Computed values

[DFT-r2SCAN] CaZn [Cmcm], (001) surface, ending in CaZn over CaZn: tensile surface stress averaged over directions = 0.3 N/m
[DFT-r2SCAN] DyCoSn intermetallic [Pnma], (001) facet, outermost layer Dy, subsurface Sn: tensile surface stress averaged over directions = 0.4 N/m
[DFT-r2SCAN] ZnNbO3F [C2/m], (001) facet, outermost layer O, subsurface O and ZnNbF: tensile surface stress averaged over directions = 3.7 N/m
[DFT-r2SCAN] Y2PtS [Cmcm], (021) surface, ending in Y over Pt: tensile surface stress averaged over directions = 1.2 N/m